Compound & Symmetry & Case & Method & Result \\
\hline
Ag$_3$PdNi & P2/m & at p = 4 GPa & EAM (force field) & volume per atom 15.1 A^3/atom \\
MgTaAu$_2$ & Pmmm & using the MgTaIr$_2$ cell parameters & vdW-DF-C09 & theoretical energy gap 0.00 eV \\
V$_3$Nb$_3$Pt$_2$ & R32 & - & DFT (PBEsol) & c$_{44}$ 113.2 GPa; Poisson's ratio (Hill) 0.320; aggregate compressional wave velocity V$_P$ 5.594 km/s; polycrystalline shear wave velocity 2.877 km/s; elastic-constant Debye temperature T$_D$ 387.1 K \\
ZrVNbN3 & P3m1 & on the lattice of ZrTiNbN3 & MACE-MPA-0 (machine-learned potential) & lowest optical phonon frequency at Γ (imaginary shown as negative) 84.55 cm-1 \\